Rb2PdC2 (space group P-3m1)
functional: DFT (PBEsol)
wavenumber of the lowest-lying optical phonon at the Brillouin zone centre (negative if imaginary): 38.47 1/cm
average high-frequency dielectric constant: 5.360
mean long-wavelength refractive index: 2.315

ordered Sn0.25Ge0.25Si0.5O2 (space group Pmmm)
functional: DFT (PBEsol)
m_h* (harmonic average over directions): 1.397 mₑ
Hill-averaged shear modulus G_H: 136.9 GPa
Young's modulus E in the Hill approximation: 346.0 GPa
Hill-averaged Poisson ratio: 0.263
longitudinal acoustic velocity (polycrystalline average): 8.777 km/s

Bi2SSe2, sheet
functional: HSEsol
conduction band minimum below the vacuum level: 5.14 eV

In2GaN3 (space group Cmc2_1)
functional: revTPSS
remark: doubtful: the gap is so narrow that the bands may be crossed or inverted
calculated E_gap: 0.07 eV

Pb5HfCr4O15 (space group Cmm2)
functional: r2SCAN meta-GGA
largest atomic spin magnetic moment: 2.800 μ_B

ordered Hf0.75Ti0.25O2 (space group P-4m2), constrained to the Hf3ZrO8 lattice
functional: GW (G0W0@PBE)
calculated direct band gap: 3.943 eV

ordered Hf0.25Zr0.25Ti0.5Si (space group Pmmm)
functional: DFT (PBE)
remark: doubtful: it includes the strain energy of another functional's geometry
formation energy from the elements: -0.49 eV/atom

Li6SnWS8 (space group P-42m), on the lattice of Li6GeWS8
functional: PET-MAD-S 1.6 (machine-learned potential)
K_0: 11 GPa